Q: What does RPA+rSE@PBEsol//r²SCAN+rVV10 give for Me3Al adsorbed on Si(100)-(2×1) terminated by one Br on each dimer atom (intact molecule, surface coverage 0.85 nm^-2) (remark: not checked against measurements; counts from the monomer, though the vapour can be largely dimers; at best metastable, as a reacted form is lower in r2SCAN+rVV10)?
A: The ΔE<sub>ads</sub> (negative means binding) is -0.42 eV.

Q: What does optB88-vdW//rev-vdW-DF2 give for adsorbed H<sub>2</sub>O on the Ru/Si-terminated (110) surface of CsCl-type RuSi (remark: the same calculation in rev-vdW-DF2 missed its lab check)?
A: The binding energy to the surface (negative if bound) is -0.43 eV.

Q: What does r²SCAN+rVV10 give for SiH<sub>4</sub> adsorbed on amorphous SiO<sub>2</sub> (F: 4.1 nm⁻²) (intact molecule, surface coverage 0.69 nm^-2) (remark: not checked against measurements; one small patch, and a learned potential made the glass; the surface is metastable, as it has a lower form)?
A: The ΔE<sub>ads</sub> (negative means binding) is -0.27 eV.

Q: What does rev-vdW-DF2 give for MoBr<sub>3</sub> on (110)-oriented tetragonal MoSi<sub>2</sub> with a mixed Mo/Si terminating layer (remark: this method missed its lab check)?
A: The binding energy to the surface (negative if bound) is -5.17 eV and the E<sub>f</sub> [reference phases: Mo(s), HBr(g), H<sub>2</sub>(g)] is -4.29 eV.

Task: estimate the rev-vdW-DF2 result for Ru(C2H5)Cp(CO)2 adsorbed on Ru(0001) precovered with 7.5 O per nm² (1.59 nm² cell) (remark: this method missed its lab check on clean surfaces; an adsorbed state may be short-lived).
Answer: binding energy to the surface (negative if bound) -1.79 eV and shift in adsorption energy vs. the clean surface (positive if weaker) 1.02 eV

Task: estimate the HSE06-D3//r²SCAN+rVV10 result for HfI4 adsorbed on hydroxylated α-Al2O3(0001), with 15.3 bridging OH per nm² (coverage 0.73 per nm², intact) (remark: not checked against measurements).
Answer: ΔE<sub>ads</sub> (negative means binding) -3.44 eV

Task: estimate the RPBE//rev-vdW-DF2 result for Rh(acac)(cod) adsorbed on Rh(211) (acac: acetylacetonate, cod: 1,5-cyclooctadiene) (remark: the same calculation in rev-vdW-DF2 missed its lab check).
Answer: binding energy to the surface (negative if bound) 0.10 eV and formation energy referenced to solid Rh and gas-phase CH<sub>4</sub>, H<sub>2</sub>O and H<sub>2</sub> 15.76 eV

Task: estimate the rev-vdW-DF2 result for IrO<sub>3</sub> adsorbed on the Ir(111) surface (remark: this method missed its lab check).
Answer: binding energy to the surface (negative if bound) -3.17 eV and E<sub>f</sub> [reference phases: Ir(s), H<sub>2</sub>O(g), H<sub>2</sub>(g)] 3.44 eV

Task: estimate the HSE06-D3//r²SCAN+rVV10 result for MgCp2 adsorbed on fluorinated monoclinic HfO2(001), with 7.6 bridging F per nm² (coverage 0.95 per nm², intact) (remark: not checked against measurements; partly dissociated, with a bond stretched by over 18%; one of several forms of this termination; the surface is metastable, as it has a lower form).
Answer: ΔE<sub>ads</sub> (negative means binding) -1.72 eV

Task: estimate the rev-vdW-DF2//r²SCAN+rVV10 result for RuCp2 adsorbed on fluorinated rutile TiO2(110), with 5.2 terminal F and 5.2 bridging F per nm² (intact molecule, surface coverage 0.87 nm^-2) (remark: not checked against measurements; its spin isn't that in which it was relaxed; the gap nearly closes, so it's sensitive to the cell and method; depends on the slab's thickness; the surface is metastable, as it has a lower form).
Answer: ΔE<sub>ads</sub> (negative means binding) -0.95 eV

Task: estimate the r²SCAN+rVV10//rev-vdW-DF2 result for CpH* on NiSi(111) (Ni/Si termination) (remark: the same calculation in rev-vdW-DF2 missed its lab check).
Answer: binding energy to the surface (negative if bound) -2.30 eV and reaction energy of formation from gaseous CH<sub>4</sub> and gaseous H<sub>2</sub> 4.46 eV

Task: estimate the optB88-vdW//rev-vdW-DF2 result for SiH3CH3 adsorbed on Si-terminated ZrSi2(021) (axes c < a < b) (remark: the same calculation in rev-vdW-DF2 missed its lab check).
Answer: binding energy to the surface (negative if bound) -0.50 eV and formation energy taking CH<sub>4</sub>(g), SiH<sub>4</sub>(g) and H<sub>2</sub>(g) as reference states -0.26 eV